Simulation summary

Calculations on the (100) surface of Ti5IrGa2 (I4/mmm) (11.3 Å film) with MS1 yield a density of states N(E) averaged over approximately EF ± 0.2 eV of 1.001 states/eV per atom. Calculations on a (110) film of MgZrZn2 (about 12 Å thick) with LDA yield a density of states N(E) averaged over approximately EF ± 0.2 eV of 0.560 states/eV per atom. With PBEsol, we obtain for the (101) surface of Nb2MoGa2 (P4/mbm) (7.8 Å film) a density of states N(E) averaged over approximately EF ± 0.2 eV of 0.600 states/eV per atom. With r2SCAN+SOC, we obtain for Hf5Pd3 (No. 123) a density of states N(E) averaged over approximately EF ± 0.2 eV of 0.713 states/eV per atom. Calculations on the (0001) surface plane of ruthenium (No. 166) (10.7 Å thick) with WC yield a density of states N(E) averaged over approximately EF ± 0.2 eV of 1.073 states/eV per atom. Calculations on the (100) surface plane of HfPd2Cu (No. 59) (9.1 Å thick) with PBEsol yield a density of states N(E) averaged over approximately EF ± 0.2 eV of 0.527 states/eV per atom. Calculations on the (010) surface of Ba2N2At (C2/c) (4.4 Å film) with PBEsol (remark: doubtful) yield a density of states N(E) averaged over approximately EF ± 0.2 eV of 0.459 states/eV per atom. Calculations on a (100) surface slab of Ir8Rh (around 8 Å thick, {110} surface in the parent cubic setting, substitutional Ni on the outermost Ir sites) with vdW-DF-cx yield a density of states N(E) averaged over approximately EF ± 0.2 eV of 1.524 states/eV per atom, an electron spin polarization in an energy window around EF of -4.20 % and a largest local spin magnetic moment μ_spin of 0.362 μ_B. With r2SCAN+rVV10, we obtain for half-Heusler ZrNiBi a density of states N(E) averaged over approximately EF ± 0.2 eV of 0.600 states/eV per atom and a Fermi-surface average of vF of 4.765 10⁵ m/s. Calculations on TiNb2Ru3 (No. 164) with PBEsol yield a density of states N(E) averaged over approximately EF ± 0.2 eV of 1.303 states/eV per atom, an elastic tensor component C11 of 320.1 GPa, an elastic tensor component C12 of 225.3 GPa, an elastic tensor component C13 of 197.0 GPa, an elastic tensor component C33 of 349.5 GPa and an elastic tensor component C44 of 25.97 GPa. With PBEsol, we obtain for the (100) surface of Sc3NiC4 (Immm) (5.1 Å film) a density of states N(E) averaged over approximately EF ± 0.2 eV of 0.698 states/eV per atom. Calculations on Fe2NiGa (No. 139) with HSE06 yield a density of states N(E) averaged over approximately EF ± 0.2 eV of 0.301 states/eV per atom, an electron spin polarization in an energy window around EF of -25.72 % and a largest local spin magnetic moment μ_spin of 3.056 μ_B. Calculations on the (10-11) surface plane of TiMo2 (No. 164) (8.9 Å thick) with PBEsol yield a density of states N(E) averaged over approximately EF ± 0.2 eV of 1.221 states/eV per atom. With mBEEF, we obtain for the (10-10) surface of La3RhAl3Ge2 (P-62m) (18.7 Å film) a density of states N(E) averaged over approximately EF ± 0.2 eV of 0.435 states/eV per atom. Calculations on the (100) surface of InSn3Bi (P21/m) (7.7 Å film) with HSE12s+SOC (remark: doubtful) yield a density of states N(E) averaged over approximately EF ± 0.2 eV of 0.399 states/eV per atom. Calculations on the (010) surface of URuB4 (Cmmm) (4.7 Å film) with r2SCAN yield a density of states N(E) averaged over approximately EF ± 0.2 eV of 0.860 states/eV per atom. Calculations on the (10-10) surface plane of Li2NbF6 (No. 162) (4.3 Å thick) with PBEsol yield a density of states N(E) averaged over approximately EF ± 0.2 eV of 1.598 states/eV per atom. Calculations on the (10-10) surface plane of MgYAu2 (No. 194) (8.0 Å thick) with LDA (remark: doubtful) yield a density of states N(E) averaged over approximately EF ± 0.2 eV of 0.651 states/eV per atom. With HSE12s, we obtain for the (100) surface plane of Nb2WSi2 (No. 127) (9.8 Å thick) a density of states N(E) averaged over approximately EF ± 0.2 eV of 0.426 states/eV per atom. With PBEsol, we obtain for the (001) surface plane of MgIr2O6 (No. 136) (18.5 Å thick) a density of states N(E) averaged over approximately EF ± 0.2 eV of 0.567 states/eV per atom. Calculations on the (100) surface plane of TiTaSb (No. 139) (6.0 Å thick) with r2SCAN+SOC yield a density of states N(E) averaged over approximately EF ± 0.2 eV of 0.999 states/eV per atom. Calculations on the (10-11) surface plane of V7Co6 (No. 166) (4.0 Å thick) with r2SCAN+rVV10 yield a density of states N(E) averaged over approximately EF ± 0.2 eV of 1.587 states/eV per atom. With PBEsol, we obtain for ordered Mg0.5Zn0.5Sc (No. 123) a density of states N(E) averaged over approximately EF ± 0.2 eV of 1.013 states/eV per atom, a VRH shear modulus G of 32.33 GPa, an aggregate Young's modulus Y (VRH) of 82.40 GPa, an elastic tensor component C11 of 96.32 GPa, an elastic tensor component C12 of 39.61 GPa and an elastic tensor component C13 of 53.85 GPa. With LDA, we obtain for the (010) surface plane of WPt2 (No. 71) (9.9 Å thick) a density of states N(E) averaged over approximately EF ± 0.2 eV of 0.850 states/eV per atom. With HSE06, we obtain for the (10-10) surface plane of TaWCo4 (No. 186) (12.1 Å thick) a density of states N(E) averaged over approximately EF ± 0.2 eV of 0.660 states/eV per atom. Calculations on the (001) surface plane of Ag2Zn3Ga2 (No. 12) (6.5 Å thick) with AM05 yield a density of states N(E) averaged over approximately EF ± 0.2 eV of 0.322 states/eV per atom. With HSEsol, we obtain for Ag4CuAl3 (No. 10) a density of states N(E) averaged over approximately EF ± 0.2 eV of 0.229 states/eV per atom. With HISS, we obtain for the (101) surface of Co3PdNi2 (P4/mmm) (7.3 Å film) a density of states N(E) averaged over approximately EF ± 0.2 eV of 0.241 states/eV per atom, an electron spin polarization in an energy window around EF of -13.62 % and a largest local spin magnetic moment μ_spin of 2.353 μ_B. With SG4, we obtain for the (110) surface plane of Ir3Pt (No. 123) (3.8 Å thick) a density of states N(E) averaged over approximately EF ± 0.2 eV of 1.881 states/eV per atom. Calculations on the (100) surface plane of U2Ni2In (No. 127) (11.2 Å thick) with LDA (remark: doubtful) yield a density of states N(E) averaged over approximately EF ± 0.2 eV of 2.289 states/eV per atom, an electron spin polarization in an energy window around EF of 32.31 % and a largest local spin magnetic moment μ_spin of 1.883 μ_B. Calculations on the (10-10) surface of Hf6GaP2 (P-62m) (12.3 Å film) with HISS yield a density of states N(E) averaged over approximately EF ± 0.2 eV of 0.473 states/eV per atom. Calculations on the (110) surface of CoTi2Se4 (C2/m) (10.0 Å film) with r2SCAN yield a density of states N(E) averaged over approximately EF ± 0.2 eV of 0.215 states/eV per atom, an electron spin polarization in an energy window around EF of 50.72 % and a largest local spin magnetic moment μ_spin of 1.994 μ_B.